According to HSE06, P2O3F4 [Pcca] has a computed direct gap Eg^dir of 7.80 eV and a bandgap calculated with spin–orbit coupling (SOC) of 7.80 eV.